Calculated properties

Within ωB97M-V/C-PCM//B3LYP-D4, Si(OSiH3)(OH)2–OSiH3 + H2O (aqueous Si–O cleavage assisted by HF, SiO2 cluster model) (associative pathway, 3 additional explicit waters, etchant concentration 1 mol/L) (remark: this method missed its lab check) is found to have a ΔG‡ at 25 °C (maximum rise in G from the reactants or any prior minimum) of 98.1 kJ/mol and a common logarithm of the transition-state theory (TST) rate per bond per second in 1 molar etchant at 25 °C of -4.4. the gas-phase dissociative electron attachment e⁻ + SiMe3(NEtMe) → SiMe2(NEtMe)⁻ + CH3 was studied in r2SCAN-D4//ωB97X-D3(BJ) (remark: not checked against measurements), where its E_th (thermochemical, 0 K) equals 2.84 eV. Within transition-state theory on r2SCAN+rVV10 (no better than guessing on published processes), the initial uptake of bis(ethylcyclopentadienyl)ruthenium after the inhibitor bis(dimethylamino)dimethylsilane (100 Pa; a full layer wherever it stays) on bare W(110) versus methylated amorphous SiO2 (a model of SiOCH), with 2.8 Si-CH3 and 1.4 OH per nm² (precursor at 10 Pa) (remark: this method missed its lab check on sticking probabilities; first steps on ideal surfaces, not a film's selectivity; one patch of a glass that a learned potential made; the slab may have a lower form; this approach missed its lab check on selectivity; uptake on SiOCH may be too high; uptake on W(110) may be too high) is found to have a log10 of the uptake rate ratio of W(110) to SiOCH at 150 °C of 17.8, a log10 of the uptake rate ratio of W(110) to SiOCH at 250 °C of 13.2 and a log10 of the uptake rate ratio of W(110) to SiOCH at 350 °C of 10.3. An O atom (bonded to 1 In, 1 Ga and 1 Zn at 1.85 to 2.09 Å) in non-crystalline In–Ga–Zn oxide with [In]:[Ga]:[Zn] = 1:1:2 (no defects, quench #4) was studied in r2SCAN (remark: such values missed their lab check; a learned potential made the glass), where its ¹⁷O NMR quadrupolar coupling parameter C_Q equals 5.41 MHz and its EFG tensor asymmetry equals 0.19.